Relaxed structures from a DFT study of interstitial O near the interface of amorphous La2O3 on amorphous SiO2

They can include metastable forms and reference structures, such as a clean host or a free molecule. Learned potentials proposed many of the starting structures, and made any amorphous part.

A periodic cell (La36O125Si35, charge -1, net moment 1 μB), relaxed in HSE06:
196
Lattice="11 0 0 0 11 0 0 0 26.0342" pbc="T T T"
O 4.584 5.74 0.011
Si 1.367 3.852 0.106
La 4.859 10.459 0.111
O 5.655 8.109 0.249
O 0.987 8.146 0.359
La 1.283 0.859 0.516
O 7.37 10.782 0.557
O 9.934 0.368 0.871
La 8.703 2.987 0.855
O 0.098 3.219 0.874
O 2.704 3.273 0.893
La 10.34 6.418 1.005
O 2.989 10.528 1.147
La 2.829 6.971 1.47
O 6.139 3.2 1.553
O 8.788 4.882 2.312
La 7.178 8.887 2.379
O 5.375 10.566 2.43
O 9.418 8.141 2.538
O 0.916 6.208 2.692
La 6.453 5.204 2.84
O 8.614 1.959 2.885
O 1.256 0.888 2.99
O 4.072 5.559 2.954
O 3.123 8.316 3.34
La 2.665 3.69 3.425
La 10.032 10.984 3.353
La 6.435 1.386 3.538
La 3.132 10.609 3.51
O 6.42 7.372 3.972
O 4.111 2.121 4.171
O 7.841 10.17 4.213
La 10.902 7.421 4.358
La 9.45 3.743 4.476
O 6.885 3.881 4.572
O 0.891 3.517 4.921
O 0.351 9.677 4.879
La 4.017 7.014 4.959
O 9.96 1.474 5.174
O 3.499 4.751 5.617
O 9.998 5.654 5.697
O 6.368 1.218 5.899
La 1.114 1.395 5.937
La 7.407 8.554 5.94
O 1.767 7.239 5.966
O 2.916 10.709 6.133
La 5.255 3.322 6.158
La 1.333 5.052 6.741
O 5.275 8.146 6.743
La 8.54 0.928 6.851
La 1.298 9.263 7.021
O 9.252 8.032 7.245
O 8.707 3.188 7.475
La 4.919 10.554 7.585
O 10.741 10.997 7.637
O 7.321 10.108 7.731
O 1.393 2.788 7.777
La 8.775 5.837 8.031
O 6.164 4.981 8.117
O 4.898 1.978 8.238
O 10.893 5.324 8.645
O 3.078 9.14 8.63
O 2.842 5.426 8.836
La 4.67 6.837 8.974
La 6.938 3.016 9.165
La 9.296 9.39 9.183
La 10.486 2.954 9.255
La 3.114 2.981 9.355
O 4.954 9.29 9.718
O 8.776 1.409 9.804
O 8.61 4.354 10.079
O 8.534 7.35 10.135
La 1.17 6.135 10.472
O 0.356 8.808 10.496
O 1.146 3.733 10.746
O 2.547 1.192 10.814
La 2.666 9.779 10.906
O 5.886 6.642 11.086
O 3.095 7.31 11.172
O 8.457 9.992 11.408
O 6.463 2.398 11.453
O 4.11 3.8 11.482
La 6.431 8.843 11.563
La 8.058 5.624 11.824
La 8.528 1.271 12.047
Si 5.378 3.203 12.331
O 4.863 10.498 12.412
La 2.017 2.613 12.532
O 10.727 6.386 12.633
La 10.214 8.84 12.587
La 4.257 6.129 12.769
O 0.004 1.537 12.907
O 8.832 3.531 13.105
O 6.001 4.487 13.06
O 1.502 9.712 13.091
O 1.937 5.066 13.243
O 4.623 2.091 13.313
O 8.176 7.713 13.344
Si 4.737 0.485 13.652
Si 0.576 5.699 13.835
O 5.689 7.775 13.823
O 9.489 10.778 13.924
Si 10.563 0.888 14.338
O 3.305 0.256 14.402
Si 2.007 10.276 14.498
O 6.045 0.372 14.633
Si 9.397 3.608 14.594
Si 7.115 7.814 14.567
O 10.685 4.617 14.661
O 0.964 6.889 14.937
O 0.843 0.233 15.144
O 9.894 2.149 15.161
O 3.533 6.465 15.443
O 2.453 9.005 15.421
O 7.329 9.194 15.408
O 8.23 4.145 15.616
O 7.4 6.651 15.675
Si 2.219 7.452 15.766
Si 6.678 10.571 15.891
O 5.633 4.837 16.174
Si 7.239 5.194 16.326
Si 4.234 5.5 16.6
O 7.788 0.457 16.676
O 5.455 10.279 16.916
O 3.116 4.382 16.963
O 2.092 7.401 17.385
O 0.999 2.927 17.738
O 7.62 5.196 17.927
O 4.485 6.469 17.872
Si 8.294 1.201 18.008
O 9.904 1.39 18.077
O 7.579 2.639 18.186
Si 2.401 3.588 18.176
Si 3.338 7.481 18.429
Si 5.199 9.926 18.458
O 3.438 2.433 18.613
O 3.927 8.957 18.57
Si 10.767 2.592 18.739
O 9.785 3.877 18.884
Si 8.163 3.992 18.867
O 6.536 9.213 19.076
O 4.848 0.282 19.268
O 7.895 0.391 19.337
O 1.986 4.569 19.406
Si 3.782 1.367 19.775
O 2.871 6.972 19.861
Si 7.623 9.974 20.016
O 0.357 2.202 20.209
O 2.439 0.607 20.253
O 9.062 9.258 20.251
O 7.685 4.101 20.412
Si 2.516 5.568 20.558
O 4.416 2.223 20.994
Si 1.115 1.056 21.082
O 3.843 4.862 21.133
O 0.333 8.24 21.227
O 0.078 10.835 21.176
Si 10.273 9.452 21.336
O 6.854 10.211 21.406
O 1.485 5.968 21.749
Si 4.423 3.569 21.883
Si 7.492 3.834 21.993
O 5.912 3.909 22.34
Si 1.342 7.517 22.273
O 2.858 8.134 22.251
O 1.655 1.585 22.517
O 8.015 2.37 22.494
O 8.202 4.988 22.849
O 9.567 9.455 22.774
Si 6.325 10.106 22.897
O 4.776 9.692 23.072
O 3.554 3.323 23.224
Si 3.869 8.4 23.464
O 6.404 0.55 23.613
O 7.186 9.009 23.702
Si 2.483 2.193 23.786
O 4.856 7.187 23.831
O 0.846 7.783 23.779
Si 7.567 1.671 23.906
Si 8.767 8.708 23.936
O 9.03 7.137 23.973
Si 8.333 5.7 24.298
O 8.806 0.88 24.612
O 1.397 3.002 24.689
O 3.372 1.311 24.797
O 3.051 8.739 24.831
O 0.933 10.329 24.812
O 6.982 2.733 24.931
O 6.883 6.032 24.966
Si 1.347 8.823 24.993
Si 5.508 6.829 25.301
O 9.188 4.944 25.389
O 9.165 9.307 25.375
La 4.862 3.449 25.801
Si 8.816 10.823 25.899
O 1.385 5.428 26.031

A periodic cell (La36O124Si35), relaxed in r2SCAN:
195
Lattice="11 0 0 0 11 0 0 0 26.0342" pbc="T T T"
La 4.811 10.453 0.137
O 4.683 5.776 0.332
O 5.785 8.14 0.294
La 1.24 0.883 0.394
O 0.899 8.143 0.431
O 7.322 10.879 0.629
O 2.664 3.43 0.713
O 9.885 0.474 0.832
La 8.625 3.05 0.883
O 0.09 3.332 0.918
La 10.18 6.447 0.987
O 2.91 10.546 1.139
O 5.885 3.107 1.537
La 2.679 6.874 1.52
O 8.506 4.974 2.249
La 7.193 8.923 2.427
O 5.279 10.494 2.479
O 0.749 6.035 2.641
O 9.501 8.296 2.603
La 6.091 5.225 2.787
O 1.204 1.156 2.861
O 8.442 1.993 2.898
La 2.057 3.641 3.115
La 10.003 0.116 3.279
O 2.628 8.241 3.326
La 6.325 1.425 3.407
O 3.743 5.407 3.351
La 2.923 10.517 3.533
O 6.263 7.421 3.874
La 0.111 7.608 4.276
O 7.967 10.199 4.353
O 6.585 3.844 4.516
O 3.31 2.296 4.643
La 9.129 4.064 4.676
O 0.63 10.041 4.847
O 9.966 1.65 5.018
O 0.641 3.886 4.966
La 4.028 7.381 5.153
O 9.343 6.247 5.459
O 6.138 1.209 5.722
La 1.088 1.585 5.765
O 3.471 9.739 5.815
La 7.796 8.29 5.895
La 4.892 3.288 6.067
O 1.708 7.362 6.07
La 8.367 0.962 6.485
La 1.583 5.131 6.734
O 5.644 8.027 6.813
O 3.887 5.433 6.864
La 1.288 9.456 7.091
O 8.837 3.245 7.242
O 9.865 8.376 7.341
La 5.072 10.332 7.471
O 10.79 0.463 7.591
O 1.76 2.87 7.592
O 7.564 10.078 7.553
O 5.17 2.228 8.188
O 6.846 5.395 8.328
La 9.101 6.202 8.352
O 2.903 10.752 8.526
O 0.265 5.326 8.582
La 5.017 6.688 8.822
La 10.622 2.812 8.952
La 7.165 3.216 9.044
La 9.488 9.907 9.103
La 3.166 2.1 9.346
O 5.049 8.965 9.574
O 8.885 1.423 9.7
O 9.032 4.394 10.107
O 0.502 9.084 10.253
O 8.879 7.396 10.367
O 1.306 3.418 10.602
La 1.071 5.75 10.72
O 3.075 6.806 10.68
La 2.782 9.654 10.701
O 6.032 6.519 11.068
O 2.685 0.902 11.203
O 6.598 2.501 11.315
O 4.126 3.65 11.336
O 8.525 10.082 11.298
La 6.567 8.788 11.418
La 8.152 5.531 11.918
La 8.599 1.314 11.997
Si 5.415 3.144 12.206
O 5.063 10.422 12.27
La 10.227 8.781 12.376
La 2.108 2.507 12.63
La 4.333 6.061 12.624
O 10.663 6.271 12.711
O 0.017 1.513 12.857
O 5.95 4.425 13.03
O 1.6 9.451 12.96
O 1.891 5.021 13.149
O 4.757 1.986 13.197
O 8.854 3.498 13.173
O 8.205 7.703 13.302
Si 4.836 0.376 13.524
O 5.699 7.696 13.748
O 9.537 10.671 13.82
Si 0.568 5.613 13.898
O 3.37 0.126 14.203
Si 10.607 0.776 14.261
Si 2.088 10.121 14.332
Si 7.12 7.748 14.513
O 6.075 0.268 14.594
Si 9.441 3.493 14.661
O 10.753 4.484 14.735
O 0.934 0.109 14.969
O 0.997 6.797 14.955
O 9.932 2.003 15.146
O 2.543 8.914 15.337
O 3.572 6.373 15.409
O 7.305 9.084 15.432
O 7.422 6.516 15.557
O 8.274 4.018 15.688
Si 2.278 7.381 15.733
Si 6.665 10.482 15.882
O 5.642 4.739 16.172
Si 7.248 5.106 16.308
Si 4.247 5.421 16.591
O 7.761 0.374 16.69
O 5.425 10.223 16.899
O 3.104 4.321 16.951
O 2.118 7.358 17.349
O 0.952 2.905 17.707
O 7.596 5.158 17.917
O 4.483 6.396 17.872
Si 8.256 1.142 18.015
O 9.866 1.349 18.047
O 7.527 2.58 18.195
Si 2.359 3.552 18.165
Si 3.341 7.428 18.418
Si 5.182 9.887 18.449
O 3.378 2.391 18.632
O 3.922 8.905 18.578
Si 10.725 2.551 18.712
O 9.733 3.826 18.901
Si 8.11 3.944 18.863
O 6.519 9.186 19.086
O 4.827 0.251 19.256
O 7.897 0.35 19.376
O 1.933 4.544 19.387
Si 3.742 1.314 19.776
O 2.828 6.95 19.852
Si 7.581 9.94 20.057
O 0.333 2.144 20.17
O 2.41 0.527 20.256
O 8.998 9.195 20.348
O 7.597 4.076 20.404
Si 2.48 5.538 20.536
O 4.365 2.17 21.013
Si 1.07 0.997 21.05
O 3.835 4.837 21.071
O 0.023 10.787 21.189
O 0.31 8.195 21.292
Si 10.236 9.399 21.398
O 6.766 10.186 21.434
O 1.466 5.908 21.759
Si 4.367 3.546 21.857
Si 7.425 3.818 21.986
Si 1.314 7.444 22.324
O 2.848 8.032 22.34
O 5.846 3.867 22.387
O 1.589 1.56 22.483
O 7.959 2.354 22.483
O 8.13 4.992 22.834
O 9.567 9.41 22.861
Si 6.259 10.087 22.934
O 3.445 3.364 23.186
O 4.731 9.617 23.186
O 6.311 0.552 23.632
Si 3.83 8.315 23.573
Si 2.384 2.219 23.73
O 7.148 9.012 23.745
O 0.807 7.699 23.836
Si 7.515 1.649 23.89
O 4.794 7.092 24.004
Si 8.72 8.702 24.013
O 8.951 7.122 24.098
Si 8.284 5.647 24.306
O 8.741 0.812 24.558
O 1.245 3.01 24.61
O 3.27 1.352 24.766
O 0.87 10.263 24.799
O 6.982 2.725 24.94
O 2.996 8.67 24.934
O 6.828 5.898 25.023
Si 1.286 8.76 25.038
O 9.191 4.871 25.345
Si 5.542 6.81 25.447
O 9.079 9.308 25.471
La 4.832 3.481 25.65
O 1.257 5.514 25.887
Si 8.748 10.859 25.914
Si 1.265 3.936 26.005

A periodic cell (La72O249Si70, charge +2), relaxed in HSE06:
391
Lattice="11 11 0 -11 11 0 0 0 26.0342" pbc="T T T"
La -6.022 10.434 0.014
La 4.899 10.486 0.033
O 4.585 16.762 0.025
Si 1.353 3.878 0.08
Si 1.392 14.841 0.077
O -5.295 8.105 0.274
O 5.658 8.138 0.251
O 0.958 8.202 0.265
O 0.97 19.15 0.328
O 7.417 10.847 0.545
La -9.628 11.839 0.456
La 1.322 11.818 0.465
O -3.577 10.754 0.572
La -2.27 3.01 0.793
O 2.735 3.345 0.826
O 9.978 11.431 0.832
La -2.237 13.959 0.777
O 0.129 3.264 0.945
La -0.613 6.458 0.88
O -1.032 11.406 0.853
O 0.132 14.209 0.874
O 2.748 14.313 0.869
La -0.654 17.416 0.895
O 3.01 10.383 1.1
O -7.892 10.487 1.055
La 2.845 7.237 1.378
La 2.818 17.996 1.384
O 6.152 14.299 1.562
O -5.026 14.392 1.569
O -2.163 5.018 2.218
O -2.152 15.876 2.217
La 7.274 9.06 2.412
O 5.387 10.677 2.391
O -5.54 10.635 2.455
O -1.585 19.101 2.505
O 0.989 6.244 2.568
La -3.74 9.037 2.581
O 0.948 17.119 2.583
O -1.417 8.451 2.664
La -4.46 16.434 2.727
La -4.509 5.335 2.806
O 4.182 5.898 2.895
O -9.684 11.744 2.938
O -2.482 12.984 2.864
O 8.632 13.075 2.903
O 1.251 11.842 2.952
O 4.134 16.703 2.958
La 2.796 4.076 3.218
La -0.95 10.995 3.312
La 10.098 11.087 3.296
La -4.747 12.715 3.336
La 2.736 14.854 3.34
O -8.154 8.296 3.354
O 2.773 8.401 3.435
La -7.753 10.535 3.393
La 3.197 10.693 3.431
La 6.377 12.585 3.436
O 6.435 7.564 3.976
O -4.594 7.483 4.059
O 4.012 13.15 4.062
La -1.296 3.945 4.2
La 0.216 7.608 4.248
O -7.191 13.303 4.222
La 0.059 18.46 4.24
O 7.902 10.349 4.277
La -1.442 14.86 4.259
O -3.031 10.163 4.534
O 6.943 15.014 4.548
O -4.125 15.136 4.483
O 1.07 3.859 4.727
O 0.958 14.683 4.847
La 4.101 7.23 4.934
O -0.67 1.714 5.016
La -7.006 7.137 4.973
O -0.022 20.643 4.982
O 0.37 9.836 5.089
O -0.913 12.618 5.058
La 1.592 1.689 5.476
O 3.63 5.057 5.605
O -0.962 5.825 5.647
O -4.67 12.539 5.615
O 3.584 15.906 5.622
O -1.107 16.78 5.629
La 1.234 12.516 5.697
O 6.276 12.355 5.833
O -8.056 10.648 5.899
La 7.507 8.524 5.984
O 1.831 7.422 6.144
O 3.052 10.771 6.105
O 1.75 18.355 6.076
La -3.584 8.456 6.162
La 5.38 14.549 6.216
La -5.676 14.557 6.181
La -2.662 11.945 6.385
La 8.596 12.001 6.357
La 1.479 5.159 6.737
O 5.407 8.184 6.776
La 1.45 16.107 6.764
O -5.774 8.154 6.889
La 1.239 20.509 6.98
La 1.451 9.464 7.064
La 5.091 10.821 7.383
O 1.658 2.756 7.567
O -2.21 3.039 7.577
O -3.643 10.277 7.637
O 7.422 10.368 7.58
O 1.578 13.738 7.639
O -2.303 14.043 7.58
La -6.195 10.459 7.715
La -2.124 5.593 7.828
O 10.473 11.219 7.811
La -2.19 16.598 7.835
O -2.23 18.895 7.795
O -2.117 7.901 7.911
O -0.238 11.191 7.851
O -4.71 4.943 8.002
O -4.817 15.946 8.057
O -5.93 12.977 8.25
O 5.057 13.044 8.288
O -0.028 5.136 8.589
O -8.236 9.915 8.632
O -0.085 16.107 8.578
O 3.449 9.198 8.749
O 2.944 5.362 8.844
O 2.905 16.305 8.846
La 4.788 6.766 8.907
La -0.318 2.555 8.982
La -0.386 13.61 9.021
La -6.199 6.762 9.067
La 9.185 9.809 9.162
La -1.657 9.857 9.176
La -7.771 13.878 9.328
La -3.97 13.938 9.261
La 3.174 13.89 9.342
La 7.092 13.978 9.271
O 4.66 9.388 9.542
O -5.88 9.106 9.804
O -2.107 12.346 10.046
O -2.547 4.662 10.131
O 8.901 12.418 10.068
O -2.554 15.615 10.134
O -0.358 19.048 10.345
La 1.209 5.87 10.454
O 0.264 8.887 10.543
La 1.175 16.87 10.46
O 0.251 20.366 10.539
O 1.18 3.548 10.635
O 1.114 14.542 10.669
O 2.507 12.093 10.789
La -8.138 9.819 10.867
O -8.312 12.185 10.868
O 6.058 6.747 11.028
La 2.544 9.755 10.99
O -4.957 6.578 11.127
O 3.108 18.206 11.089
O 3.126 7.263 11.168
O -2.509 9.81 11.406
O 8.323 9.839 11.42
O 6.491 13.379 11.547
O 4.104 14.743 11.49
O -6.839 14.792 11.486
O -4.479 13.377 11.564
La -4.638 8.855 11.677
La 6.297 8.847 11.789
La -2.956 16.374 12.129
La -3.036 5.36 12.15
La -2.461 12.165 12.232
La 8.536 12.182 12.227
O -6.126 10.54 12.432
Si 5.333 14.132 12.377
Si -5.62 14.169 12.38
La 2.011 2.535 12.523
O 4.679 10.442 12.452
La 1.965 13.53 12.513
O -0.356 6.279 12.599
La -0.767 8.769 12.67
O -0.409 17.254 12.695
La -0.767 19.774 12.664
La 4.209 6.085 12.756
La 4.212 17.092 12.769
O 0.034 1.455 13.008
O 1.897 5.032 13.094
O -9.467 9.643 13.083
O 0.03 12.434 13.064
O -5.002 15.47 13.11
O 1.875 16.018 13.119
O -2.185 3.382 13.233
O 1.49 9.689 13.155
O -2.147 14.389 13.234
O 5.925 15.409 13.157
O -2.847 7.614 13.35
O 4.553 13.021 13.33
O -2.89 18.67 13.334
O -6.396 13.093 13.373
Si 4.661 11.428 13.709
Si -6.262 11.485 13.708
Si 0.551 5.624 13.778
Si 0.545 16.605 13.835
O -5.342 7.69 13.857
O 5.654 7.708 13.889
O -1.51 10.678 14.01
O 9.516 10.686 13.987
Si -0.389 0.782 14.431
O -7.688 11.201 14.433
Si -8.956 10.172 14.503
O 3.272 11.216 14.525
Si -0.423 11.766 14.481
O -0.259 4.502 14.634
Si -3.905 7.747 14.588
Si 7.101 7.751 14.615
Si 2.008 10.189 14.59
O 6.042 11.268 14.576
O -4.927 11.355 14.647
Si -1.55 3.499 14.703
Si -1.548 14.49 14.723
O -0.238 15.468 14.702
O 0.968 6.819 14.854
O 0.975 17.807 14.897
O -10.131 11.077 15.207
O -1.057 2.045 15.26
O 0.818 11.064 15.292
O -1.1 13.028 15.295
O 3.514 6.316 15.388
O -8.476 8.88 15.373
O 2.51 8.874 15.399
O -3.695 9.148 15.388
O 7.326 9.14 15.425
O 3.528 17.327 15.409
O -2.709 4.107 15.678
O -3.598 6.579 15.674
Si 2.224 7.328 15.732
O -2.718 15.099 15.682
O -3.572 17.573 15.677
Si 2.239 18.343 15.746
Si -4.318 10.529 15.916
Si 6.676 10.532 15.893
O 5.656 15.745 16.186
O -5.34 15.758 16.168
Si -3.751 5.137 16.366
Si -3.748 16.132 16.374
Si 4.243 5.398 16.582
O 7.781 11.46 16.626
Si 4.241 16.394 16.598
O -3.198 11.397 16.702
O -5.554 10.252 16.917
O 5.458 10.264 16.914
O 3.141 4.277 16.955
O 3.121 15.283 16.959
O 2.08 7.274 17.342
O 2.094 18.304 17.357
O 0.989 2.874 17.72
O 4.491 6.415 17.812
O 0.968 13.88 17.755
O 4.485 17.394 17.843
O -3.378 5.172 17.953
Si -2.72 12.154 18.045
Si 8.281 12.167 17.992
O -3.388 16.158 17.966
O -1.111 1.345 18.076
O -1.113 12.337 18.141
Si 2.398 3.512 18.174
O -3.432 13.599 18.196
O 7.573 13.607 18.194
Si 2.386 14.518 18.183
Si 3.337 7.416 18.378
Si 5.181 9.871 18.45
Si 3.34 18.407 18.406
O -7.082 8.888 18.523
O 3.902 8.903 18.484
Si -5.818 9.869 18.456
O -7.586 13.349 18.631
O 3.413 13.357 18.624
Si -0.239 2.544 18.731
Si -0.245 13.547 18.783
O -1.214 3.835 18.879
Si -2.832 3.957 18.879
O -1.237 14.826 18.941
Si -2.857 14.943 18.905
O 6.505 9.139 19.076
O -4.474 9.154 19.058
O -6.178 11.204 19.294
O 4.829 11.209 19.282
O 7.859 11.315 19.281
O 1.988 4.52 19.382
O -3.16 11.354 19.365
O 1.986 15.521 19.398
O 2.889 6.926 19.819
Si -7.243 12.292 19.8
Si 3.769 12.301 19.789
O 2.882 17.916 19.846
Si -3.392 9.91 20.005
Si 7.613 9.908 19.987
O 0.357 2.161 20.195
O -1.937 9.221 20.213
O 9.057 9.202 20.222
O 0.374 13.171 20.241
O -8.582 11.535 20.288
O 2.432 11.535 20.273
O -3.319 4.095 20.412
O -3.379 15.063 20.434
Si 2.533 5.524 20.52
Si 2.514 16.518 20.549
O -6.61 13.162 21.016
O 4.411 13.166 21.001
O 3.873 4.823 21.075
Si -9.916 12.012 21.085
Si 1.116 12.006 21.099
O 3.832 15.808 21.139
O 0.353 8.214 21.156
O 0.056 10.805 21.191
O 0.361 19.222 21.194
O 0.028 21.808 21.184
Si -0.727 9.407 21.297
Si -0.736 20.401 21.31
O -4.153 10.104 21.408
O 6.877 10.175 21.392
O 1.518 5.945 21.718
O 1.484 16.936 21.736
Si -6.611 14.53 21.867
Si 4.423 14.518 21.879
Si -3.513 3.842 21.987
Si -3.557 14.828 22.016
Si 1.369 7.504 22.2
O 2.887 8.126 22.194
Si 1.355 18.489 22.244
O 2.888 19.077 22.249
O 5.909 14.871 22.346
O -5.134 14.84 22.403
O 1.679 12.527 22.53
O -9.396 12.563 22.519
O -2.984 13.393 22.54
O 8.046 13.395 22.489
O -1.439 9.371 22.735
O -1.445 20.36 22.749
O -2.831 5.02 22.838
O -2.892 16.032 22.846
Si -4.662 10.059 22.901
Si 6.337 10.118 22.876
O -6.213 9.663 23.128
O 4.778 9.728 23.052
O 3.576 14.272 23.241
O -7.534 14.356 23.189
Si 3.891 8.411 23.405
Si -7.11 8.345 23.466
O -4.58 11.516 23.6
O 6.423 11.569 23.585
O 0.852 7.798 23.7
O 7.178 9.044 23.738
O 0.839 18.772 23.747
O -6.082 7.165 23.841
O 4.92 7.235 23.787
O -3.796 8.999 23.755
Si 2.507 13.139 23.786
Si -8.565 13.199 23.762
Si -2.211 8.688 23.945
Si -3.438 12.648 23.918
Si 7.589 12.682 23.882
Si -2.247 19.707 23.956
O -1.958 7.118 24.068
O -2.034 18.131 24.103
Si -2.664 5.672 24.305
Si -2.734 16.68 24.317
O -2.181 11.877 24.614
O 8.841 11.904 24.575
O 1.34 2.972 24.7
O 0.964 10.364 24.724
O 1.414 13.932 24.701
O -7.943 8.654 24.832
O 3.053 8.723 24.773
O -10.016 10.321 24.785
O -7.637 12.346 24.768
O 3.399 12.27 24.821
Si 1.351 8.849 24.886
O 7.006 13.724 24.936
O -4.1 5.967 25.031
O -4.042 13.659 24.992
O -4.184 16.955 25.038
Si 1.358 19.802 24.951
O -1.766 4.889 25.346
Si -5.452 6.828 25.324
Si 5.481 6.867 25.288
O -1.845 15.879 25.35
O -1.761 9.317 25.359
O 9.199 9.347 25.365
La 4.897 14.501 25.743
La -6.159 14.567 25.665
Si -2.143 10.813 25.891
Si 8.86 10.866 25.866
O 1.386 16.413 25.943
O 1.348 5.454 25.959
O 4.46 5.839 25.986
